amorphous In-Ga oxide (In:Ga = 3:1), O atom (bonded to 4 In; 3.07 Å from the defect) at an O vacancy holding one H (charge +1; as H on metal; the missing O was bonded to 3 In and 1 Ga; nearest metals Ga at 1.8 Å, In at 2.2 Å, In at 2.3 Å, In at 2.8 Å and Ga at 3.4 Å) by HSE06 on r²SCAN geometries (remark: such values missed their lab check; a learned potential made the glass) → ¹⁷O quadrupole coupling constant (C_Q) -2.56 MHz
amorphous Ga-Zn-O with Ga:Zn = 5:1, O atom (bonded to 3 Ga; 3.14 Å from the defect) at an O vacancy (charge +2; the missing O was bonded to 2 Ga and 1 Zn; nearest metals Ga at 2.1 Å, Ga at 2.5 Å, Zn at 2.6 Å, Ga at 2.9 Å and Ga at 3.3 Å) by LAK on r²SCAN geometries (remark: such values missed their lab check; a learned potential made the glass; includes a lasting rearrangement of the glass; the sign means little, as η is near 1) → ¹⁷O quadrupole coupling constant (C_Q) -3.98 MHz
amorphous Ga-Zn-O with Ga:Zn = 1:1, O atom (bonded to 3 Ga at 1.83 to 2.08 Å), quenched, defect-free, sample ID 8 by HSE06 on r²SCAN geometries (remark: such values missed their lab check; a learned potential made the glass) → ¹⁷O quadrupole coupling constant (C_Q) 4.72 MHz
amorphous In-Ga-O with In:Ga = 1:2, O atom (bonded to 1 In and 2 Ga at 1.83 to 2.09 Å) (the highest in coupling of 3 such), quenched, defect-free, sample ID 6 by r2SCAN meta-GGA (remark: such values missed their lab check; a learned potential made the glass) → ¹⁷O quadrupole coupling constant (C_Q) 5.82 MHz, asymmetry parameter of the nuclear quadrupole interaction 0.28
amorphous In-Ga-Zn oxide (In:Ga:Zn = 1:3:6), O atom (bonded to 1 Ga and 3 Zn; 2.78 Å from the defect) at interstitial H (charge -1; as H on metal; nearest metals Zn at 1.7 Å, Zn at 1.8 Å, Zn at 1.9 Å, Zn at 2.4 Å and Ga at 3.1 Å) by r2SCAN meta-GGA (remark: such values missed their lab check; a learned potential made the glass; usually not the lowest form at this charge; includes a lasting rearrangement of the glass) → ¹⁷O quadrupole coupling constant (C_Q) -3.12 MHz, asymmetry parameter of the nuclear quadrupole interaction 0.04
amorphous InGaZnO_x (In/Ga/Zn molar ratio 3/1/1), O atom (bonded to 1 In, 1 Ga and 1 Zn at 1.87 to 2.03 Å), quenched, defect-free, sample ID 8 by HSE06 on r²SCAN geometries (remark: such values missed their lab check; a learned potential made the glass) → ¹⁷O quadrupole coupling constant (C_Q) 4.90 MHz
amorphous Ga2O3, O atom (bonded to 3 Ga; 3.99 Å from the defect) at an O vacancy holding one H (charge -1; as H on metal; the missing O was bonded to 3 Ga; nearest metals Ga at 1.6 Å, Ga at 1.9 Å, Ga at 2.1 Å, Ga at 3.2 Å and Ga at 3.4 Å) by LAK on r²SCAN geometries (remark: such values missed their lab check; a learned potential made the glass; metals trap two of the electrons) → ¹⁷O quadrupole coupling constant (C_Q) 4.08 MHz
a-InGaZnO4 cooled at a rate of 3 × 10¹² K/s, O atom (bonded to 1 In and 2 Ga; 3.44 Å from the defect) at an O vacancy (charge +2; the missing O was bonded to 1 In and 1 Ga; nearest metals In at 2.3 Å, Zn at 2.9 Å, Ga at 3.1 Å, In at 3.2 Å and In at 3.3 Å) by r2SCAN meta-GGA (remark: such values missed their lab check; a learned potential made the glass; includes a lasting rearrangement of the glass) → ¹⁷O quadrupole coupling constant (C_Q) -3.70 MHz, asymmetry parameter of the nuclear quadrupole interaction 0.86
amorphous InGaZnO_x (In/Ga/Zn molar ratio 1/1/2), O atom (bonded to 2 Ga and 1 Zn; 2.43 Å from the defect) at interstitial H (charge -1; as H on metal; nearest metals Zn at 1.6 Å, Ga at 1.7 Å, Ga at 3.5 Å, In at 3.5 Å and In at 3.6 Å) by LAK on r²SCAN geometries (remark: such values missed their lab check; a learned potential made the glass; usually not the lowest form at this charge) → ¹⁷O quadrupole coupling constant (C_Q) 5.14 MHz
amorphous In2O3, O atom (bonded to 3 In; to 4 In without the defect; 1.44 Å from the defect) at interstitial H (charge -1; as a hydroxyl; nearest metals In at 2.5 Å, In at 2.7 Å, In at 2.8 Å, In at 2.9 Å and In at 2.9 Å) by HSE06 on r²SCAN geometries (remark: such values missed their lab check; a learned potential made the glass; it may ionize in a larger cell; metals trap two of the electrons, and in HSE06 such forms are almost never as stable as charge +1; includes a lasting rearrangement of the glass) → ¹⁷O quadrupole coupling constant (C_Q) 3.26 MHz
amorphous InGaZnO_x (In/Ga/Zn molar ratio 5/1/3), O atom (bonded to 2 In and 1 Zn; 3.96 Å from the defect) at an O vacancy holding two H (charge 0; as two H on metals; the missing O was bonded to 2 In and 2 Zn; nearest metals In at 2.1 Å, Zn at 2.3 Å, In at 2.4 Å, Zn at 2.6 Å and Zn at 3.7 Å) by r2SCAN meta-GGA (remark: such values missed their lab check; a learned potential made the glass) → ¹⁷O quadrupole coupling constant (C_Q) 5.21 MHz, asymmetry parameter of the nuclear quadrupole interaction 0.44
amorphous In-Ga-O with In:Ga = 1:5, O atom (bonded to 3 Ga; 2.38 Å from the defect) at an O vacancy holding two H (charge 0; as two H on metals; the missing O was bonded to 3 Ga; nearest metals Ga at 1.9 Å, Ga at 1.9 Å, Ga at 2.1 Å, Ga at 3.1 Å and Ga at 3.6 Å) by HSE06 on r²SCAN geometries (remark: such values missed their lab check; a learned potential made the glass) → ¹⁷O quadrupole coupling constant (C_Q) 6.21 MHz
amorphous In-Ga-Zn oxide (In:Ga:Zn = 3:2:1), O atom (bonded to 2 In and 1 Ga; 3.13 Å from the defect) at an O vacancy holding one H (charge +1; as H on metal; the missing O was bonded to 2 In and 1 Ga; nearest metals In at 1.9 Å, In at 2.1 Å, Ga at 2.7 Å, Ga at 3.1 Å and Ga at 3.4 Å) by LAK on r²SCAN geometries (remark: such values missed their lab check; a learned potential made the glass) → ¹⁷O quadrupole coupling constant (C_Q) 3.42 MHz
amorphous In-Ga-Zn oxide (In:Ga:Zn = 1:4:1), O atom (bonded to 2 Ga and 1 Zn; 3.57 Å from the defect) at an O vacancy (charge +2; the missing O was bonded to 1 In, 2 Ga and 1 Zn; nearest metals Ga at 1.9 Å, Zn at 2.2 Å, In at 2.3 Å, Ga at 2.4 Å and Ga at 3.5 Å) by HSE06 on r²SCAN geometries (remark: such values missed their lab check; a learned potential made the glass; includes a lasting rearrangement of the glass) → ¹⁷O quadrupole coupling constant (C_Q) 4.06 MHz
amorphous InGaZnO_x (In/Ga/Zn molar ratio 2/1/3), O atom (bonded to 2 In and 1 Ga; 3.24 Å from the defect) at an O vacancy with one H 3.6 Å away (charge -1; as H on metal; the missing O was bonded to 1 In, 2 Ga and 1 Zn; the metals nearest to the vacant site are Ga at 1.3 Å, In at 1.7 Å, Zn at 2.7 Å, Ga at 3.1 Å and Zn at 3.3 Å) by LAK on r²SCAN geometries (remark: such values missed their lab check; a learned potential made the glass; metals trap two of the electrons, and in HSE06 such forms are almost never as stable as charge +1) → ¹⁷O quadrupole coupling constant (C_Q) 4.17 MHz
amorphous In-Ga-Zn oxide (In:Ga:Zn = 10:1:1), O atom (bonded to 2 In and 1 Ga; 3.16 Å from the defect) at an O vacancy (charge 0; the missing O was bonded to 3 In and 1 Ga; nearest metals Ga at 1.5 Å, In at 2.2 Å, In at 2.2 Å, In at 2.8 Å and In at 3.6 Å) by HSE06 on r²SCAN geometries (remark: such values missed their lab check; a learned potential made the glass; the structure isn't a minimum in HSE06; includes a lasting rearrangement of the glass) → ¹⁷O quadrupole coupling constant (C_Q) 5.32 MHz